| Formula | Symmetry | System | Functional | Remark | Result |
|---|---|---|---|---|---|
| Ca4GeP4 | P4_2/nmc | Ca_Ge center, under the most favorable growth conditions for the defect | r²SCAN with HSE06 band edges | further charges may be stable | E_form (EF at midgap) 3.27 eV |
| CaHfTi2O7 | P-1 | H_i center | r²SCAN with HSE06 band edges | further charges may be stable | transition level ε(−/+) measured from the VBM 3.85 eV; transition level ε(−/+) measured down from the CBM 0.78 eV |
| monoclinic Nb6C5 | C2/m | dilute Al solute | DFT (r2SCAN) | it replaces Nb | enthalpy of solution at saturation 1.20 eV; volume change -2.6 Å³ per solute atom |
| La5Ir2 | C2/c | (100) surface plane, La-terminated, with Ir beneath | DFT (r2SCAN) | - | tensile surface stress τ averaged over in-plane directions 0.8 N/m |
| Ca4Si2O7F2 | P21/c | Al on Si's site, site 4e at 0.23 0.19 0.63, in the growth that favours it most | r²SCAN with HSE06 band edges | - | E_form (EF at midgap) 0.15 eV |
| Cu3Cr4(PO4)6 | P-1 | (010) surface, ending in O over CrO2 | r²SCAN+U | - | γ_avg 0.90 J/m^2; occupied surface-state energy relative to the VBM 0.41 eV; mean surface stress (fxx + fyy)/2 (tension positive) 0.6 N/m |
| Pr4Bi3 | I-43d | (100) surface plane, terminated by half a plane of Bi, with 2 Pr beneath | r²SCAN+rVV10 | - | Bi surface-atom displacement along the outward normal, referenced to the slab center -0.09 Å |
| Sr2ZnAsP | Cmc2_1 | (130) surface plane, Sr-terminated, with Zn beneath, from the bulk band edges | r²SCAN+rVV10 | - | VBM depth below vacuum 2.95 eV |
| Ca0.5Ba1.5CuO3 | Immm | random solid solution | DFT (r2SCAN) | - | formation energy per atom -2.20 eV per atom |
| Ag2CdSiSe2S2 | C2 | N on Se's site, in the growth that favours it most | r²SCAN with HSE06 band edges | further charges may be stable | formation energy E_f of the defect with charge -1 for a Fermi level at the top of the valence band 3.60 eV |
| Ba3In2O6 | I4/mmm | Cl_O center, Wyck. 4e, frac. coords [0, 0, 0.3] | hybrid DFT (HSE06) | - | transition level ε(0/+) measured from the VBM 2.09 eV; transition level ε(0/+) measured down from the CBM 0.01 eV |
| ordered Fe3Ge0.5Si0.5 | P4/mmm | (001) surface plane, terminated by half a plane of FeGe, with 2 Fe beneath | DFT (r2SCAN) | - | local magnetic moment of the topmost Fe atoms 2.99 μ_B |
| AlAsO4 | P3_121 | Al_As center, under the most favorable growth conditions for the defect | r²SCAN with HSE06 band edges | further charges may be stable | formation energy E_f of the defect with charge -1 for a Fermi level at the top of the valence band 6.60 eV; formation energy E_f of the defect with charge -2 for a Fermi level at the top of the valence band 11.07 eV |
| La3IrAl3Si2 | P-62m | (0001) surface, ending in La3Ir over Al3Si2 | DFT (r2SCAN) | - | workfunction 2.89 eV |
| orthorhombic BaZn2As2 | - | La_Ba center | hybrid DFT (HSE06) | further charges may be stable | transition level ε(0/+) measured from the VBM 0.78 eV; transition level ε(0/+) measured down from the CBM 0.00 eV |
| HgCd2O3 | R-3m | Li_Hg center | r²SCAN with HSE06 band edges | further charges may be stable | transition level ε(−/0) measured from the VBM 0.40 eV; transition level ε(−/0) measured down from the CBM 0.91 eV |